Calculated properties

Y7B3 (P63mc, hexagonal)
functional: r2SCAN
density: 4.61 g/cm³
energy above competing phases: 172 meV/atom
cohesive energy: 4.85 eV/atom
states at Fermi level: 0.36 per eV per atom

SrCrTiO6 (I4/mmm, tetragonal)
functional: r2SCAN
remark: the magnetic order is undecided
largest atomic moment: 0.09 μB
magnetisation: 0.00 T
size of the spin polarisation at Fermi level: 70 %
lead of parallel spins over the best other order: 1 meV per magnetic atom

Mn2TiSn (Fm-3m, cubic)
functional: r2SCAN
shear modulus: 43 GPa
Young's modulus: 111 GPa

Be2InSi2N5 (Pna21, orthorhombic)
functional: r2SCAN
volume: 10 Å³/atom

Ru2O5 (C2/c)
functional: r2SCAN+U
density: 6.28 g/cm³
energy above competing phases: 93 meV/atom

lead nickelate (PbNiO3) (Fd-3m, cubic)
functional: r2SCAN
remark: the magnetic order is undecided
largest atomic moment: 0.52 μB
magnetisation: 0.20 T
size of the spin polarisation at Fermi level: 69 %
lead of parallel spins over the best other order: 5 meV per magnetic atom

MgPdW2O8 (P42/mmc, tetragonal)
functional: HSE06
calculated least direct gap: 3.81 eV
calculated band gap with spin-orbit coupling: 3.77 eV

Cs4NaPbNS3 (P-1, triclinic)
functional: HSE06
formation energy: -0.9 eV/atom

YSbSe4 (Cm, monoclinic)
functional: r2SCAN+rVV10
density: 5.39 g/cm³
energy above competing phases: 17 meV/atom
cohesive energy: 4.02 eV/atom

Ba7ScHf6O20(OH) (P1, triclinic)
functional: r2SCAN
magnetic moment: 0.0 μB/atom

KSr2Ni2O6 (C2)
functional: r2SCAN+U
formation energy: -1.8 eV/atom

CoZn2Sn (P42/mnm, tetragonal)
functional: PBEsol
volume: 17 Å³/atom

Co9B (Cmcm, orthorhombic), double counting: fixed, bands: pbesol, kelvin: 600
functional: PBEsol+DMFT at 600 K with a fixed double counting
magnetic ions' share of the states at the poorer edge of the gap by DMFT, taken as 0 if there is no gap or a wide band sets it: 0.00 %
mean lasting moment of the Co atoms by DMFT: 1.03 μB

BaY3InSi2 (Pmc21, orthorhombic)
functional: r2SCAN
remark: the magnetic order is undecided
magnetic moment: 0.1 μB/atom

palladium monocarbide (PdC) (P-3, trigonal)
functional: r2SCAN+rVV10
remark: the magnetic order is undecided
magnetic moment: 0.2 μB/atom

PtSnO4(CO2) (Pmn21, orthorhombic), ISPIN = 1
functional: r2SCAN+rVV10
formation energy: -1.3 eV/atom

Mo12Fe12C5 (F-43m, cubic)
functional: r2SCAN
density: 8.81 g/cm³
energy above competing phases: 114 meV/atom
cohesive energy: 5.53 eV/atom
states at Fermi level: 0.81 per eV per atom

Zn6Mn2As2Te5 (I-4m2)
functional: r2SCAN+rVV10
density: 5.65 g/cm³
energy above competing phases: 21 meV/atom
cohesive energy: 2.84 eV/atom

B2O3 (Imm2), (010) surface
functional: r2SCAN
ionization potential: 8.2 eV

Ba3Mg2In3 (Cmcm)
functional: r2SCAN
formation energy: -0.4 eV/atom

BaHg2(AsO4)2 (C2/m, monoclinic)
functional: r2SCAN
density: 6.26 g/cm³
energy above competing phases: 25 meV/atom
cohesive energy: 3.86 eV/atom

Mn12As3NTe6 (Cm)
functional: r2SCAN+rVV10
magnetic moment: 0.0 μB/atom

NaFeSiBO6 (P21, monoclinic)
functional: r2SCAN
shear modulus: 76 GPa
Young's modulus: 192 GPa

cobalt monosilicide (CoSi) (P21/c, monoclinic), (016) surface, ISPIN = 1
functional: r2SCAN
work function: 4.9 eV
experiment: CoSi (P213): work function = 4.87 eV (polycrystal)